rev-vdW-DF2 predicts that a 5-atom Co cluster on bare Si(100), with buckled dimers (p(2×2)) (unreacted with the surface) (remark: the same calculation in r2SCAN+rVV10 missed its lab check; an atom lies within the surface; rests on an intact structure that is metastable against reacting with the surface; its magnetic state differs between methods; the flat form isn't level) has an energy of the heaped or upright form less the flat-lying form of -0.01 eV. r²SCAN+rVV10 predicts that Pd_6 cluster on the bare TiN(111) surface with Ti as the outermost layer (prior to any reaction with the substrate) (remark: this method missed its lab check; a larger cell may hold a lower, longer shape; the slab's magnetism may be an artefact) has an energy of the heaped or upright form less the flat-lying form of 2.74 eV. rev-vdW-DF2 gives a cluster of 2 Mo atoms on α-cristobalite SiO2(101) with 4.9 surface Cl per nm² (prior to any reaction with the substrate) (remark: the same calculation in r2SCAN+rVV10 missed its lab check; rests on an intact structure that is metastable against reacting with the surface) an energy of the heaped or upright form less the flat-lying form of 0.04 eV. PBEsol predicts that an adsorbed bismuth cluster of 5 atoms on single-layer MoS2 (prior to any reaction with the substrate) (remark: the same calculation in r2SCAN+rVV10 missed its lab check) has an energy of the heaped or upright form less the flat-lying form of -1.11 eV. rev-vdW-DF2 predicts that the clean α-Al2O3(0001) surface with an adsorbed In_3 cluster (prior to any reaction with the substrate) (remark: the same calculation in r2SCAN+rVV10 missed its lab check; the heaped form may be barely stable, or a saddle; the flat form isn't level) has an energy of the heaped or upright form less the flat-lying form of 0.82 eV.